When Si(NH2)3(N(CH3)2) + H2O → CH3(NHCH3) + Si(OH)(NH2)3 (in water) (solutes in molecular (undissociated) form, 1 M in pure water, implicit solvation only) is calculated with r²SCAN-D4/SMD//B3LYP-D4 (remark: checked against only a few measurements), the Gibbs energy of reaction at 25 °C is -71.7 kJ/mol.
We ran ωB97M-V/SMD//B3LYP-D4 on the reaction of SiF3(CH3) with H2O in water to give CH4 and SiF3(OH) (solutes in molecular (undissociated) form, 1 M in pure water, implicit solvation only) (remark: checked against only a few measurements) and found that its Gibbs energy of reaction at 25 °C is -81.3 kJ/mol and its electronic energy of reaction is -70.7 kJ/mol.
When H3PO4 + SiF3(OB(OH)2) → SiF3(OP(O)(OH)2) + B(OH)3 (aqueous phase) (solutes in molecular (undissociated) form, 1 M in pure water, implicit solvation only) is calculated with ωB97M-V/SMD//B3LYP-D4 (remark: checked against only a few measurements), the Gibbs energy of reaction at 25 °C is 9.8 kJ/mol and the electronic energy of reaction is 9.3 kJ/mol.
We ran DLPNO-CCSD(T)/CBS//B3LYP-D4 plus ωB97M-V/SMD solvation on the aqueous reaction H2O + SiH2Cl(SiH3) → HCl + SiH2(OH)(SiH3) (undissociated molecules at 1 mol/L in pure water, no explicit solvent) (remark: checked against only a few measurements) and found that its Gibbs energy of reaction at 25 °C is 12.0 kJ/mol.